DFT results

* Gd2Os (P21/m): r2SCAN+rVV10 max. atomic moment 7.15 Bohr magnetons, volume magnetization μ_0M 2.36 T, magnitude of the spin polarization at the Fermi level 26 %, E(lowest non-FM order) − E(FM) 6 meV per magnetic atom